Within mBEEF, MgPt2Ni [Cmmm] (+6.75% shear strain between [010] and [100]) is found to have an electronic DOS in a window of about ±0.2 eV centered on the Fermi energy of 0.549 states/eV per atom, an average electron speed at the Fermi level of 4.802 10⁵ m/s, a spin polarisation in the vicinity of the Fermi level of -37.37 %, a largest on-site spin moment of 0.904 μB, a total energy per atom referenced to zero strain of 25.20 meV atom⁻¹ and a τ of 8.266 GPa.
Within vdW-DF3-opt1, TiMoVCrC2 [P4mm] is found to have an electronic DOS in a window of about ±0.2 eV centered on the Fermi energy of 0.461 states/eV per atom.
Within DFT-HSE06, Zn2Al [Fm-3m] is found to have an electronic DOS in a window of about ±0.2 eV centered on the Fermi energy of 0.299 states/eV per atom and an average electron speed at the Fermi level of 13.54 10⁵ m/s.
Zr2TiCu [P4/mmm] was studied in r²SCAN+rVV10, where its electronic DOS in a window of about ±0.2 eV centered on the Fermi energy equals 0.757 states/eV per atom and its average electron speed at the Fermi level equals 2.954 10⁵ m/s.